DFT results

Formula	Symmetry	Theory	Cell volume per atom [Å³ per atom]
Nb2O9Sr4	P6_3/m	r²SCAN	15.7
O6PbTi2	C2/m	r²SCAN	12.1